First-principles data

Formula	Symmetry	Theory	Volume [Å³/atom]
Fr2PdH4	I4/mmm, No. 139	r²SCAN	26.1